Simulation summary

At the LAK on r²SCAN geometries level, a Zn atom (neighbours O at 1.96, 2.04, 2.04, 2.07 and 2.25 Å; nearest metal Ga at 3.03 Å; 3.2 Å from the defect) at an O vacancy (charge +2; the missing O was bonded to 1 In, 2 Ga and 1 Zn; nearest metals In at 2.4 Å, Ga at 2.5 Å, Zn at 2.7 Å, Ga at 2.8 Å and Zn at 3.2 Å) in amorphous In-Ga-Zn oxide (In:Ga:Zn = 1:4:1) (remark: such values missed their lab check; a learned potential made the glass; includes a lasting rearrangement of the glass) shows a QCC C_Q for Zn-67 of -11.2 MHz and an electric-field-gradient (EFG) asymmetry η of 0.47.
At the r²SCAN with semicore states level, a Zn atom (bonded to 4 O at 1.87 to 2.09 Å) (the lower in coupling of 2 such) in amorphous oxide of Ga and Zn in the atomic ratio 1:2 (non-defective cell, melt-quench realization 3) (remark: such values missed their lab check; a learned potential made the glass; the sign means little, as η is near 1) shows a QCC C_Q for Zn-67 of 21.5 MHz.
According to HSE06 on r²SCAN geometries, a Zn atom (bonded to 4 O; 2.50 Å from the defect) at an O vacancy (charge +2; the missing O was bonded to 1 In and 2 Zn; nearest metals Zn at 2.2 Å, In at 2.2 Å, Zn at 2.2 Å, Zn at 2.5 Å and Zn at 2.8 Å) in amorphous oxide of In and Zn in the atomic ratio 1:3 (remark: such values missed their lab check; a learned potential made the glass) has a QCC C_Q for Zn-67 of 17.5 MHz.
According to r²SCAN with semicore states, a Zn atom (bonded to 4 O at 1.93 to 2.06 Å) in a-InGaZnO (In:Ga:Zn = 2:3:1) (non-defective cell, melt-quench realization 8) (remark: such values missed their lab check; a learned potential made the glass) has a QCC C_Q for Zn-67 of 19.9 MHz.
According to r2SCAN, a Zn atom (neighbours O at 1.92, 1.97 and 1.98 Å; H at 1.66 Å; nearest metal Zn at 2.52 Å; 1.66 Å from the defect) at interstitial H (charge -1; as H on metal; nearest metals Zn at 1.7 Å, Zn at 1.7 Å, Ga at 2.9 Å, Zn at 3.2 Å and Zn at 3.2 Å) in amorphous Ga-Zn oxide (Ga:Zn = 1:5) (remark: such values missed their lab check; a learned potential made the glass; usually not the lowest form at this charge) has a QCC C_Q for Zn-67 of -15.0 MHz and an electric-field-gradient (EFG) asymmetry η of 0.79.
According to r²SCAN with semicore states, a Zn atom (bonded to 4 O at 1.92 to 2.04 Å) in a-InGaZnO (In:Ga:Zn = 2:1:3) (non-defective cell, melt-quench realization 7) (remark: such values missed their lab check; a learned potential made the glass) has a QCC C_Q for Zn-67 of 20.0 MHz.
According to r²SCAN with semicore states, a Zn atom (bonded to 4 O at 1.92 to 2.07 Å) in a-InGaZnO (In:Ga:Zn = 2:1:2) (non-defective cell, melt-quench realization 6) (remark: such values missed their lab check; a learned potential made the glass) has a QCC C_Q for Zn-67 of -16.9 MHz.
According to r²SCAN with semicore states, a Zn atom (bonded to 4 O at 1.94 to 2.04 Å) in amorphous In-Ga-Zn oxide (In:Ga:Zn = 3:2:1) (defect-free, quenched sample 3) (remark: such values missed their lab check; a learned potential made the glass) has a QCC C_Q for Zn-67 of 10.0 MHz.
At the LAK on r²SCAN geometries level, a Zn atom (bonded to 4 O; 2.41 Å from the defect) at interstitial H (charge -1; as a hydroxyl; nearest metals Zn at 2.2 Å, In at 2.4 Å, Zn at 2.4 Å, Zn at 2.7 Å and Zn at 3.0 Å) in a-InGaZnO (In:Ga:Zn = 1:1:2) (remark: such values missed their lab check; a learned potential made the glass; it may ionize in a larger cell; metals trap two of the electrons, and in HSE06 such forms are almost never as stable as charge +1) shows a QCC C_Q for Zn-67 of 23.8 MHz.
At the LAK on r²SCAN geometries level, a Zn atom (bonded to 4 O at 1.98 to 2.07 Å) in a-InGaZnO (In:Ga:Zn = 5:1:3) (non-defective cell, melt-quench realization 5) (remark: such values missed their lab check; a learned potential made the glass; the sign means little, as η is near 1) shows a QCC C_Q for Zn-67 of 18.2 MHz.
At the LAK on r²SCAN geometries level, a Zn atom (bonded to 4 O at 1.92 to 2.08 Å) (the lower in coupling of 2 such) in amorphous In-Zn oxide (In:Zn = 1:2) (defect-free, quenched sample 3) (remark: such values missed their lab check; a learned potential made the glass) shows a QCC C_Q for Zn-67 of 24.5 MHz.
According to r²SCAN with semicore states, a Zn atom (bonded to 4 O at 1.99 to 2.11 Å) in amorphous oxide of In and Zn in the atomic ratio 1:5 (non-defective cell, melt-quench realization 5) (remark: such values missed their lab check; a learned potential made the glass) has a QCC C_Q for Zn-67 of 36.5 MHz.